chromium niobate (CrNbO<sub>4</sub>) (space group C2/m)
functional: DFT-HSE06
sizes of the largest moments within atomic spheres (Cr): 2.37 μB